First-principles data

DFT (r2SCAN) predicts that Ba2Zr2O5 (P4/mmm) has a Ba 5p PDOS per atom integrated over occupied states of 5.9, a DOS-weighted average of E − EF over occupied Ba 5p states of -14.09 eV, a Zr 4d PDOS per atom integrated over occupied states of 2.0, a DOS-weighted average of E − EF over occupied Zr 4d states of -5.29 eV, an O 2p PDOS per atom integrated over occupied states of 5.0 and a DOS-weighted average of E − EF over occupied O 2p states of -5.41 eV.
DFT (r2SCAN) gives Ba2Zn6GaAl intermetallic (C2/m) a width of the hyperbolic frequency range of 0.00 eV and an absorptive part ε2 of the interband dielectric function averaged from 800 to 2500 nm of 46.
DFT (r2SCAN) gives BaSr(SO3)2 (C2/c) an average Bader volume per Ba atom of 24.7 Å^3, an average Bader volume per Sr atom of 16.8 Å^3, an average Bader volume per S atom of 11.7 Å^3 and an average Bader volume per O atom of 15.7 Å^3.
r2SCAN+rVV10 shifted to the HSE06 gap predicts that potassium lanthanum uranium sulfide (K2La2US6) (C2/m) has a refractive index n (λ → ∞) of 2.04, a high-frequency dielectric constant ε∞ of 4.15, a n(589 nm) of 2.11, a Δn (long-wavelength limit) of 0.160, a Δn at 589 nm of 0.188 and an Abbe's number of 20.
DFT (r2SCAN) gives La2Pd2Ga3 (C2/m) an average Bader volume per La atom of 22.6 Å^3, an average Bader volume per Pd atom of 21.8 Å^3 and an average Bader volume per Ga atom of 19.0 Å^3.
r2SCAN+U shifted to the HSE06 gap gives sodium vanadium fluoride (NaVF4) (P21/c) a refractive index n (λ → ∞) of 1.48, a high-frequency dielectric constant ε∞ of 2.18, a n(589 nm) of 1.49, a Δn (long-wavelength limit) of 0.060, a Δn at 589 nm of 0.068 and an Abbe's number of 42.
DFT (r2SCAN) gives CaNi4Ge (Cmmm) an elastic constant C44 of 56.2 GPa, an elastic constant C55 of 83.5 GPa and an elastic constant C66 of 57.4 GPa.
r2SCAN+rVV10 predicts that sodium yttrium chloride (NaYCl4) (P2/c) has an average Bader charge of Na of 0.89 e, an average Bader charge of Y of 2.19 e and an average Bader charge of Cl of -0.77 e.
hybrid DFT (HSE06) predicts that Ca5As4P4 (C2/m) has a calculated lowest direct bandgap of 1.72 eV and a calculated SOC-corrected band gap of 1.68 eV.
DFT (r2SCAN) predicts that strontium bismuth copper sulfide (SrBiCuS3) (Cmcm) (remark: elastically unstable) has an elastic constant C11 of 120 GPa, an elastic constant C12 of 39.2 GPa, an elastic constant C13 of 27.5 GPa, an elastic constant C22 of 78.3 GPa, an elastic constant C23 of 34.3 GPa and an elastic constant C33 of 104 GPa.
DFT (r2SCAN) gives HfZrSb (I4/mmm) a volume per atom of 22 Å³ per atom.
DFT (r2SCAN) gives lead protactinium oxide (PbPa2O6) (P-3m1) a splitting of the top two valence bands of 1.02 eV.
r2SCAN+rVV10 gives CH2ClF (P21) an elastic constant C11 of 21.1 GPa, an elastic constant C12 of 3.8 GPa, an elastic constant C13 of 8.9 GPa, an elastic constant C22 of 14.9 GPa, an elastic constant C23 of 6.6 GPa and an elastic constant C33 of 14.0 GPa.
r2SCAN+rVV10 predicts that sodium radium antimonide (Na4Ra3Sb4) (Immm) has a Fermi-level density of states g(EF) in the presence of SOC of 0.018 per eV per atom.
DFT (r2SCAN) predicts that Cu2AgZn2Ga2 intermetallic (C2/m) has a Ga 4s PDOS per atom integrated over occupied states of 1.4, a DOS-weighted average of E − EF over occupied Ga 4s states of -6.57 eV, a Ga 4p PDOS per atom integrated over occupied states of 2.7 and a DOS-weighted average of E − EF over occupied Ga 4p states of -4.13 eV.
DFT (r2SCAN) predicts that DyFeB4 (Pbam) has a volume per atom of 10 Å³ per atom.